DFT results

Compound; Case; Theory; Remark; Result
the Σ3 (44-5)/(-2-27)[1-10] asymmetric tilt grain boundary in CsCl-type RhAl; -; r²SCAN; not checked against measurements; W_sep 3.84 J/m²
Σ5 (110)_1/(7-10)_2 ATGB (rotation axis [001]) in FCC Al; -; r²SCAN; not checked against measurements; W_sep 1.60 J/m²
Σ41 (540)[001] symmetric tilt grain boundary in fcc Ag; -; r²SCAN; "not checked against measurements; a lower structure may exist; may depend on the cell's size"; W_sep 1.88 J/m²
Σ3 ATGB with boundary planes (771) and (113) and tilt axis [1-10] in cubic rock-salt TiN; -; RPBE; "not checked against measurements; the cut leaves faces that lie above the crystal's plain ones"; W_sep 3.46 J/m²
pair of B20-CoSi(001) leads joined through 7.8 × 10¹⁴ atoms cm⁻² of carbon; sequence from the lowest layer up, close-packed atomic rows parallel to each other; RPBE; "the same calculation in r2SCAN missed its lab check; an idealized interface; a lower structure may exist"; minimum work of separation 2.31 J/m²
the Σ11 (332)[1-10] symmetric tilt grain boundary in CsCl-type RuAl; -; RPBE; not checked against measurements; W_sep 3.75 J/m²
Σ3 [1-10] asymmetric tilt CSL boundary joining the (55-1) and (117) planes in diamond-cubic carbon; -; HSE; "not checked against measurements; may not be converged; the boundary was relaxed in a higher electronic state"; W_sep 8.78 J/m²
the Σ11 (441)/(-2-25)[1-10] asymmetric tilt grain boundary in bcc Mo; -; RPBE; not checked against measurements; W_sep 3.70 J/m²
the fcc Rh(001) / 6.9 Cl atoms per nm² / fcc Rh(001) junction; listed from the bottom up, close-packed rows parallel; r²SCAN; "this method missed its lab check; an idealized interface; the parted faces rebuild; it has moments that may be an artifact"; minimum work of separation 1.45 J/m²
the Σ11 (113)[1-10] symmetric tilt grain boundary in rock-salt TaC; -; RPBE; not checked against measurements; W_sep 3.47 J/m²
Σ = 17 [1-10] symmetrical tilt boundary on the (223) plane of b.c.c. Ta; -; RPBE; "not checked against measurements; may depend on the cell's size"; W_sep 4.06 J/m²
Σ37 (610)[001] symmetric tilt grain boundary in diamond-cubic Ge; -; r²SCAN; "not checked against measurements; may depend on the cell's size"; W_sep 1.76 J/m²
Σ9 (221)[1-10] symmetrical tilt grain boundary of face-centred cubic Cu; -; RPBE; not checked against measurements; W_sep 1.83 J/m²
Σ9 (114)[1-10] symmetric tilt grain boundary in bcc W; -; RPBE; not checked against measurements; W_sep 4.78 J/m²
Σ41 (443)[1-10] symmetric tilt grain boundary in fcc Ir; -; GGA-PBEsol; "not checked against measurements; a lower structure may exist; the cut leaves faces that lie above the crystal's plain ones"; W_sep 5.11 J/m²
the hcp Ru(0001) / 7.3 O atoms per nm² / CsCl-type NiAl(110) junction; listed from the bottom up, matched at 13:7 surface cells, strained by up to 1.1%, close-packed rows parallel; GGA-PBEsol; "the same calculation in r2SCAN missed its lab check; an idealized interface; the parted faces rebuild; a lower structure may exist"; minimum work of separation 2.89 J/m²
[1-210]-tilt (20-23) symmetric grain boundary in hexagonal close-packed hafnium; -; r²SCAN; not checked against measurements; W_sep 3.27 J/m²
BCC Nb asymmetric tilt GB (Σ3, GB planes (22-1)/(001), tilt axis [1-10]); -; RPBE; not checked against measurements; W_sep 3.58 J/m²
contact between two (001) faces of C54-phase TiSi2 with 6.8 interfacial boron atoms per square nanometer; close-packed rows parallel across the stack, lowermost layer listed first, axes a, b, c in order of increasing length; GGA-PBEsol; "the same calculation in r2SCAN missed its lab check; an idealized interface; the parted faces rebuild; a lower structure may exist"; minimum work of separation 3.67 J/m²
Si-terminated fluorite CoSi2(111) homojunction at an interfacial C coverage of 11.4 atoms nm⁻²; aligned leads with parallel close-packed rows, layers given bottom to top; GGA-PBEsol; "the same calculation in r2SCAN missed its lab check; an idealized interface; a lower structure may exist"; minimum work of separation 1.96 J/m²
L1_2 Al3Sc(111)/C/L1_2 Al3Sc(111) junction with 8.1 C atoms/nm²; aligned leads with parallel close-packed rows, layers given bottom to top; GGA-PBEsol; "the same calculation in r2SCAN missed its lab check; an idealized interface; a lower structure may exist"; minimum work of separation 2.43 J/m²
junction of two C11b-phase MoSi2(110) electrodes with interfacial S at an areal density of 7.1 atoms nm⁻²; sequence from the lowest layer up, close-packed atomic rows parallel to each other; RPBE; "the same calculation in r2SCAN missed its lab check; an idealized interface; a small or negative work is unsure"; minimum work of separation 0.09 J/m²
(30-32) twin boundary in MoP with the WC structure; -; GGA-PBEsol; not checked against measurements; W_sep 3.07 J/m²
Σ13 [001] symmetric tilt grain boundary with (510) boundary planes in IrAl (CsCl structure); -; RPBE; "not checked against measurements; the work of separation may be too high; may not be converged"; W_sep 3.30 J/m²